DFT results

Task: estimate the hybrid DFT (HSE06) result for the (100) surface plane of actinium oxychloride (P4/nmm, tetragonal) (d$_{slab}$ = 4.2 Å).
Answer: electron affinity 1.9 eV

Task: estimate the hybrid DFT (HSE06) result for ordered Zn$_{1.5}$Cd$_{0.5}$TaN$_{3}$ (C2, monoclinic) (remark: doubtful: it includes the strain energy of another functional's geometry).
Answer: energy of mixing from Cd2TaN3 and Zn2TaN3 in the C2/m structure -43.95 meV/atom

Q: What does HSE03 give for Co substituting for Pt (site 3 of 3) in Sr2CaPt4Ga3 (C222) (1 in 12)?
A: The density of states within about 0.4 eV of the Fermi level is 0.404 states/eV per atom.

Q: What does r²SCAN+SOC give for a neutral Au monovacancy (next to 2 Ag, 8 Au and 2 Zr) in ZrAu$_{6}$Ag (C2/m, monoclinic) (32-site supercell, all Δμ = 0 relative to the elemental phases) (remark: doubtful: it includes the strain energy of another functional's geometry)?
A: The defect formation energy is 1.1 eV.